Simulation summary

1. Ho-doped m-Hf₀.₅Zr₀.₅O₂ (P21/c), 12.5 cat% Ho, with 3.12% compensating O vacancies, stress-free, one quasi-random Hf14Zr14Ho4O62 cell: r2SCAN+rVV10 effective coordination number of Ho 6.6, mean bond length of Ho 2.277 Å, effective coordination number of Hf 6.5, mean bond length of Hf 2.119 Å, effective coordination number of Zr 6.6, mean bond length of Zr 2.137 Å